First-principles data

At the GGA-PBEsol level, a chromium-on-silicon substitution in orthorhombic Cu$_{2}$ZnSiSe$_{4}$ (1 in 4) shows a substitution energy of 0.8 eV.
At the PET-MAD-S 1.6 (machine-learned potential) level, a gallium-on-gold substitution (next to 12 Au) in cubic RhAu$_{7}$ in Fm$\bar{3}$m (1 in 28) shows a substitution energy of -0.4 eV.
At the HSE06 level, P substituting for Ge (site 3 of 6) in Sn2SiGe3 in P1 (1 in 12) (remark: doubtful) shows a substitution energy of 0.3 eV.
At the r²SCAN level, an iodine-on-selenium substitution (next to 3 Cu and 1 Ti) in tetragonal TiCu$_{6}$GeSe$_{8}$ in I$\bar{4}$m2 (1 in 16) shows a substitution energy of 0.0 eV.